Formula, Case, Functional, Remark, Result
formation of AlCl2* and Cl* from AlCl3* on the Al/Ni-terminated NiAl(110) slab at an initial coverage of 22.4 Ni* per nm², surface cell area 0.94 nm², harmonic transition-state theory on rev-vdW-DF2, "this method missed its lab check on clean surfaces' barriers; the surface itself rearranges; the program warned about an electronic state; the layer rearranges into a higher form than its reference, and a lower one may exist; may be too fast, as any rise to the separated fragments isn't counted", log10 of the forward rate coefficient in s⁻¹ at 200 °C 10.5; log10 of the forward rate coefficient in s⁻¹ at 300 °C 10.9; log10 of the forward rate coefficient in s⁻¹ at 400 °C 11.2
reaction Al(dmap)(CH3)* → Al(CH3)* + dmap* on Al/Cu-terminated θ-CuAl2(101), dmap: 1-dimethylamino-2-propoxide, harmonic transition-state theory on RPBE//rev-vdW-DF2, -, "log10 of the forward rate coefficient in s⁻¹ at 200 °C 0.6; log10 of the forward rate coefficient in s⁻¹ at 300 °C 2.9; log10 of the forward rate coefficient in s⁻¹ at 400 °C 4.6; log10 of the reverse rate constant in s⁻¹ at 300 °C, per site at unit coverages 6.5"
the reaction CH2CH* → CH2* + CH* on Ir(100), -, harmonic transition-state theory on optB88-vdW//rev-vdW-DF2, the same calculation in rev-vdW-DF2 missed its lab check on barriers, "log10 of the forward rate coefficient in s⁻¹ at 200 °C 4.2; log10 of the forward rate coefficient in s⁻¹ at 300 °C 5.7; log10 of the forward rate coefficient in s⁻¹ at 400 °C 6.8; log10 of the reverse rate constant in s⁻¹ at 300 °C, per site at unit coverages 1.9"
CH3OH* → CH2OH* + H* on Mo(110) precovered with 5.3 Cl/nm², surface cell area 1.12 nm², harmonic transition-state theory on r2SCAN+rVV10//rev-vdW-DF2, "the same calculation in rev-vdW-DF2 missed its lab check on clean surfaces' barriers; the barrier may be too high, as the path starts above the reactants' lowest state", log10 of the forward rate coefficient in s⁻¹ at 200 °C 3.6; log10 of the forward rate coefficient in s⁻¹ at 300 °C 5.2; log10 of the forward rate coefficient in s⁻¹ at 400 °C 6.3
"SiI2OCH(CH3)2(ads) → SiIOCH(CH3)2(ads) + I(ads) on C54-TiSi2(131) (Si/Ti termination, a < b < c)", -, harmonic transition-state theory on rev-vdW-DF2, this method missed its lab check on barriers, "log10 of the forward rate coefficient in s⁻¹ at 200 °C 12.3; log10 of the forward rate coefficient in s⁻¹ at 300 °C 12.3; log10 of the forward rate coefficient in s⁻¹ at 400 °C 12.3; log10 of the reverse rate constant in s⁻¹ at 300 °C, per site at unit coverages 2.5"
reaction Rh(acac)(CO)2* → Rh(CO)2* + acac* on Rh(211) precovered with 7.9 NH per nm², "1.78 nm² cell, acac: acetylacetonate", harmonic transition-state theory on rev-vdW-DF2, "this method missed its lab check on clean surfaces' barriers; DFT didn't follow the whole path; may be too fast, as any rise to the separated fragments isn't counted", "log10 of the forward rate coefficient in s⁻¹ at 200 °C 1.0; log10 of the forward rate coefficient in s⁻¹ at 300 °C 3.3; log10 of the forward rate coefficient in s⁻¹ at 400 °C 4.9; log10 of the reactive sticking coefficient at 300 °C, neglecting site blocking by the layer -0.2"
the reaction Co(acac)2* → Co(CH3C(O)CHC(CH2)O)(acac)* + H* on Si-terminated CoSi2(111) precovered with 6.1 Co per nm², "1.49 nm² cell, acac: acetylacetonate", harmonic transition-state theory on optB88-vdW//rev-vdW-DF2, "the same calculation in rev-vdW-DF2 missed its lab check on clean surfaces' barriers; may be too fast, as any rise to the separated fragments isn't counted", log10 of the forward rate coefficient in s⁻¹ at 200 °C 5.9; log10 of the forward rate coefficient in s⁻¹ at 300 °C 6.9; log10 of the forward rate coefficient in s⁻¹ at 400 °C 7.7; log10 of the reaction probability per incident gas molecule at 300 °C 0.0
the reaction CHCHCHCHCO* → CCHCHCHCO* + H* on Pt(111), -, harmonic transition-state theory on r2SCAN+rVV10//rev-vdW-DF2, the same calculation in rev-vdW-DF2 missed its lab check on barriers, "log10 of the forward rate coefficient in s⁻¹ at 200 °C 9.2; log10 of the forward rate coefficient in s⁻¹ at 300 °C 9.9; log10 of the forward rate coefficient in s⁻¹ at 400 °C 10.5; log10 of the reverse rate constant in s⁻¹ at 300 °C, per site at unit coverages 6.9"
"CH2CH* → C2H2* + H* step on the (001) face of Al/Cu-terminated η2-CuAl, indexed with b < c < a", -, harmonic transition-state theory on r2SCAN+rVV10//rev-vdW-DF2, the same calculation in rev-vdW-DF2 missed its lab check on barriers, "log10 of the forward rate coefficient in s⁻¹ at 200 °C 3.4; log10 of the forward rate coefficient in s⁻¹ at 300 °C 5.2; log10 of the forward rate coefficient in s⁻¹ at 400 °C 6.5; log10 of the reverse rate constant in s⁻¹ at 300 °C, per site at unit coverages 5.5"
(CH3)3CNH2* → CH3C(CH2)(CH3)NH2* + H* on Ru(0001) precovered with 9.8 O/nm², surface cell area 1.02 nm², harmonic transition-state theory on optB88-vdW//rev-vdW-DF2, "the same calculation in rev-vdW-DF2 missed its lab check on clean surfaces' barriers; may be too fast, as any rise to the separated fragments isn't counted", log10 of the forward rate coefficient in s⁻¹ at 200 °C 3.8; log10 of the forward rate coefficient in s⁻¹ at 300 °C 5.3; log10 of the forward rate coefficient in s⁻¹ at 400 °C 6.4
cyclo[CH(SiCl)CHCHCHCH]* dissociating to (Cp)* + SiCl* on the scandium/silicon-terminated ScSi(010) surface (axes c < a < b), -, harmonic transition-state theory on RPBE//rev-vdW-DF2, "the path may rise further; only an estimate, as no saddle converged", log10 of the forward rate coefficient in s⁻¹ at 200 °C 6.2; log10 of the forward rate coefficient in s⁻¹ at 300 °C 7.1; log10 of the forward rate coefficient in s⁻¹ at 400 °C 7.7
"dissociation of adsorbed Al(CH3)3Cl into adsorbed Al(CH3)3 and Cl on the C-covered, Al-terminated Al3Ta(110) surface (8.6 C nm⁻²)", surface cell area 1.4 nm², harmonic transition-state theory on RPBE//rev-vdW-DF2, the surface itself rearranges; the layer rearranges into a lower form than its reference; the layer has a lower arrangement that the search missed; counts from the reactant's rearranged layer; may include a further rebuilding of the surface, log10 of the forward rate coefficient in s⁻¹ at 200 °C 10.7; log10 of the forward rate coefficient in s⁻¹ at 300 °C 11.3; log10 of the forward rate coefficient in s⁻¹ at 400 °C 11.7
dissociation of adsorbed AlH(acac) into adsorbed AlH and adsorbed acac on Al/Ru-terminated RuAl(110), acac: acetylacetonate, harmonic transition-state theory on r2SCAN+rVV10//rev-vdW-DF2, the same calculation in rev-vdW-DF2 missed its lab check on barriers; DFT didn't follow the whole path; the slab's lower magnetic state isn't used, "log10 of the forward rate coefficient in s⁻¹ at 200 °C -5.3; log10 of the forward rate coefficient in s⁻¹ at 300 °C -2.4; log10 of the forward rate coefficient in s⁻¹ at 400 °C -0.3; log10 of the reverse rate constant in s⁻¹ at 300 °C, per site at unit coverages 6.8"
SiClF3(a) → SiClF2(a) + F(a) on Ti5Si3(0001)-Si/Ti, -, harmonic transition-state theory on optB88-vdW//rev-vdW-DF2, "the same calculation in rev-vdW-DF2 missed its lab check on barriers; the program warned about an electronic state; the barrier may be too low, as DFT didn't follow the whole path", "log10 of the forward rate coefficient in s⁻¹ at 200 °C 11.8; log10 of the forward rate coefficient in s⁻¹ at 300 °C 12.0; log10 of the forward rate coefficient in s⁻¹ at 400 °C 12.2; log10 of the reverse rate constant in s⁻¹ at 300 °C, per site at unit coverages -0.8; log10 of the reaction probability per incident gas molecule at 300 °C 0.0"
the reaction cyclo[CH(SiH3)CHCHCHCH]* → cyclo[CH(SiH2)CHCHCHCH]* + H* on Si-terminated Mo5Si3(110), -, harmonic transition-state theory on optB88-vdW//rev-vdW-DF2, the same calculation in rev-vdW-DF2 missed its lab check on barriers; it probably has a faster way to split; no saddle was found on the path, "log10 of the forward rate coefficient in s⁻¹ at 200 °C 11.6; log10 of the forward rate coefficient in s⁻¹ at 300 °C 12.0; log10 of the forward rate coefficient in s⁻¹ at 400 °C 12.2; log10 of the reverse rate constant in s⁻¹ at 300 °C, per site at unit coverages 4.2; log10 of the reaction probability per incident gas molecule at 300 °C 0.0"
Ru(CO)4* ⟶ Ru(CO)3* + CO* on Ru/Si-terminated RuSi(110) with the CsCl structure and an Si areal density of 14.4 per nm², surface cell area 0.97 nm², harmonic transition-state theory on optB88-vdW//rev-vdW-DF2, "the same calculation in rev-vdW-DF2 missed its lab check on clean surfaces' barriers; an adsorbed state may be short-lived; may be too fast, as any rise to the separated fragments isn't counted", log10 of the forward rate coefficient in s⁻¹ at 200 °C 8.2; log10 of the forward rate coefficient in s⁻¹ at 300 °C 8.8; log10 of the forward rate coefficient in s⁻¹ at 400 °C 9.2
"Co(CO)2(ads) → Co(CO)(ads) + CO(ads) on CoAl(110) (Al/Co termination, Al precoverage 13.2 nm⁻²)", surface cell area 0.91 nm², harmonic transition-state theory on rev-vdW-DF2, this method missed its lab check on clean surfaces' barriers, "log10 of the forward rate coefficient in s⁻¹ at 200 °C 5.9; log10 of the forward rate coefficient in s⁻¹ at 300 °C 7.1; log10 of the forward rate coefficient in s⁻¹ at 400 °C 8.0; log10 of the reverse rate constant in s⁻¹ at 300 °C, per site at unit coverages 3.6"
cyclo[CH(SiH2)CHCHCHCH](ads) → cyclo[CH(SiH)CHCHCHCH](ads) + H(ads) on Si-terminated HfSi(210) (axis convention b < c < a), -, harmonic transition-state theory on optB88-vdW//rev-vdW-DF2, the same calculation in rev-vdW-DF2 missed its lab check on barriers, "log10 of the forward rate coefficient in s⁻¹ at 200 °C 10.5; log10 of the forward rate coefficient in s⁻¹ at 300 °C 11.1; log10 of the forward rate coefficient in s⁻¹ at 400 °C 11.5; log10 of the reverse rate constant in s⁻¹ at 300 °C, per site at unit coverages 9.6"
the reaction SiH3Cl* → SiH3* + Cl* on Ni/Si-terminated NiSi(111) precovered with 1.9 dmap per nm², "1.54 nm² cell, dmap: 1-dimethylamino-2-propoxide", harmonic transition-state theory on RPBE//rev-vdW-DF2, "the layer has a lower arrangement that the search missed; the barrier may be too low, as DFT didn't follow the whole path; the reactant is unbound in this method, so this means little", log10 of the forward rate coefficient in s⁻¹ at 200 °C 9.9; log10 of the forward rate coefficient in s⁻¹ at 300 °C 10.3; log10 of the forward rate coefficient in s⁻¹ at 400 °C 10.6
SiH3CH3* → CH3* + SiH3* on Co/Si-terminated CoSi(100) with 13.7 Si/nm² preadsorbed, surface cell area 1.17 nm², harmonic transition-state theory on r2SCAN+rVV10//rev-vdW-DF2, the same calculation in rev-vdW-DF2 missed its lab check on clean surfaces' barriers; the slab's lower magnetic state isn't used, "log10 of the forward rate coefficient in s⁻¹ at 200 °C -6.8; log10 of the forward rate coefficient in s⁻¹ at 300 °C -3.7; log10 of the forward rate coefficient in s⁻¹ at 400 °C -1.5; log10 of the reverse rate constant in s⁻¹ at 300 °C, per site at unit coverages -12.9; log10 of the reaction probability per incident gas molecule at 300 °C -15.7"
SiH3Cl* dissociation to SiH2Cl* + H* on the (112) face of Si-terminated tetragonal MoSi2 carrying 4.0 N(CH3)2 per nm², surface cell area 1.24 nm², harmonic transition-state theory on optB88-vdW//rev-vdW-DF2, the same calculation in rev-vdW-DF2 missed its lab check on clean surfaces' barriers, "log10 of the forward rate coefficient in s⁻¹ at 200 °C 3.8; log10 of the forward rate coefficient in s⁻¹ at 300 °C 5.1; log10 of the forward rate coefficient in s⁻¹ at 400 °C 6.0; log10 of the reverse rate constant in s⁻¹ at 300 °C, per site at unit coverages 2.1; log10 of the reactive sticking coefficient at 300 °C, neglecting site blocking by the layer -6.8"
the reaction H2* + Cl* → HCl* + H* on Si-terminated tetragonal WSi2(112) precovered with 8.0 Cl per nm², 1.24 nm² cell, harmonic transition-state theory on optB88-vdW//rev-vdW-DF2, "the same calculation in rev-vdW-DF2 missed its lab check on clean surfaces' barriers; the surface itself rearranges; the layer rearranges into a lower form than its reference; the layer has a lower arrangement that the search missed; the barrier may be too high, as the path starts above the reactants' lowest state; may include a further rebuilding of the surface; DFT didn't follow the whole path", "200 °C forward rate constant per site at unit coverages, log10(k/s⁻¹) -6.7; 300 °C forward rate constant per site at unit coverages, log10(k/s⁻¹) -4.0; 400 °C forward rate constant per site at unit coverages, log10(k/s⁻¹) -2.1"
the reaction Si2Cl6* → SiCl2SiCl3* + Cl* on Si-terminated IrSi(011) (axes b < a < c) precovered with 5.1 F per nm², 1.57 nm² cell, harmonic transition-state theory on optB88-vdW//rev-vdW-DF2, "the same calculation in rev-vdW-DF2 missed its lab check on clean surfaces' barriers; the saddle has no imaginary mode on a rigid slab; may be too fast, as any rise to the separated fragments isn't counted", "log10 of the forward rate coefficient in s⁻¹ at 200 °C -4.1; log10 of the forward rate coefficient in s⁻¹ at 300 °C -1.3; log10 of the forward rate coefficient in s⁻¹ at 400 °C 0.6; log10 of the reactive sticking coefficient at 300 °C, neglecting site blocking by the layer -12.5"
formation of Mo(PF3)3* and NH2* from Mo(NH2)(PF3)3* on the Mo/N-terminated (001) facet of β-phase Mo2N, -, harmonic transition-state theory on RPBE//rev-vdW-DF2, -, "log10 of the forward rate coefficient in s⁻¹ at 200 °C 4.6; log10 of the forward rate coefficient in s⁻¹ at 300 °C 6.1; log10 of the forward rate coefficient in s⁻¹ at 400 °C 7.2; log10 of the reverse rate constant in s⁻¹ at 300 °C, per site at unit coverages 8.7"